DFT-r2SCAN predicts that a freestanding sheet of Nb2Pt2Se3STe4 (remark: doubtful: a reported test of magnetic order or of stability may not show what is said of it) has an enthalpy of mixing from the two-dimensional end members NbPtSe2Te2 and NbPtS2Te2 of the same structure type of -7.000 meV/atom. WC gives a freestanding sheet of Nb2Pt2SeS3Te4 (remark: doubtful: it includes the strain energy of another functional's geometry) an enthalpy of mixing from the two-dimensional end members NbPtSe2Te2 and NbPtS2Te2 of the same structure type of 1.277 meV/atom. rSCAN predicts that a freestanding sheet of NbPtSeSTe2 (remark: doubtful: it includes the strain energy of another functional's geometry) has an enthalpy of mixing from the two-dimensional end members NbPtSe2Te2 and NbPtS2Te2 of the same structure type of 2.997 meV/atom.